Q: What does hybrid DFT (HSE06) give for the (10-10) face of LuAgTe2 (space group P-3m1) (film thickness 11.1 Å)?
A: The computed smallest direct gap is 1.452 eV.

Q: What does BEEF-vdW give for a neutral aluminum self-interstitial in RhCo2Al4 (space group R-3m) (28-atom supercell, referenced to the pure elements) (remark: doubtful: it includes the strain energy of another functional's geometry)?
A: The formation energy E_f is -0.47 eV.

Task: estimate the rev-vdW-DF2 result for a sheet of Sb4SSeTe4 (space group Cm) (2 layers) (remark: doubtful).
Answer: ionisation energy 4.64 eV

Q: What does rVV10 give for ordered Zr0.75Ti0.25Te2 (space group R-3m)?
A: The formation energy is -0.77 eV atom⁻¹.

Task: estimate the hybrid DFT (HSE06) result for the (110) face of calcium stannate (CaSnO3) (space group Cmcm) (film thickness 12.0 Å).
Answer: γ_surf 1.55 J m⁻²

Task: estimate the HISS result for the (010) surface of GdNbO4 (space group C2/c) (16.5 Å film).
Answer: ionisation energy 8.75 eV

Q: What does r²SCAN+SOC give for W substituting for Mo in MoPt2Cu (space group P4/mmm) (1 in 8)?
A: The density of states N(E) averaged over approximately EF ± 0.4 eV is 0.548 states/eV per atom.

Task: estimate the SevenNet-l3i5 (machine-learned potential) result for a neutral B vacancy (site 4 of 6) in FeCoNiB3 (space group Cm) (36-atom cell, from the pure elements).
Answer: formation energy E_f 0.75 eV